DFT results

Formula & System & Functional & Remark & Dissolution energy relative to bulk Y [eV] \\
\hline
interstitial Y in amorphous Ti$_{42}$Si$_8$N$_{50}$ & relaxed from the largest voids, site-averaged & RPBE on r2SCAN geometries & not checked against measurements; a learned potential made the glass; the glass settled further at some sites & -1.23 \\